Computed values

plumbous oxide (Fm-3m) | r2SCAN+rVV10 (remark: doubtful: it includes the strain energy of another functional's geometry) | energy difference ΔE with respect to the Pbcm phase: 193.9 meV per atom